tantalum in Im-3m, no. 229 was studied in rev-vdW-DF2, where its shortest Ta-Ta distance equals 2.857 Å.